Compound, Space group, Case, Theory, Remark, Result
ordered Hf₀.₂₅Ti₀.₇₅(0001), P6₃/mmc, -, r2SCAN+rVV10, -, specific surface energy 2.33 J/m²
MoCa₆O₈(210), Fm3̄m, -, r2SCAN meta-GGA, -, specific surface energy 1.22 J/m²
ordered Hg₀.₁₂₅Zn₀.₈₇₅PSeS₂, C2, -, HSE06 hybrid DFT, -, computed band gap 2.52 eV
Ge₃TeSe₂, P3m1, -, HSE06 hybrid DFT, -, computed direct band gap 0.82 eV
V₉Sc₇O₂₄, P1, -, r2SCAN meta-GGA, -, volumetric mass density 4.37 g/cc; signed distance to the hull of all other phases (positive above) 28 meV atom⁻¹; E_coh 6.61 eV per atom
A15 trichromium silicide, -, -, r2SCAN meta-GGA, -, formation energy of the most stable exchange antisite pair 2.66 eV
fergusonite praseodymium niobate, -, -, HSE06 hybrid DFT, 4f levels left out, computed direct band gap 5.38 eV
ThScGe4, Amm2, (102) surface, r2SCAN meta-GGA, -, "r2SCAN E_ads(N₂, molecular) -0.67 eV"